Simulation summary

We ran r2SCAN on Sc₃PtZn₂ (space group P3̄m1, #164) and found that its a-axis lattice constant is 4.671 Å, its c is 5.734 Å, its density is 7.061 g/cm³ and its mean nearest-neighbour distance is 2.832 Å.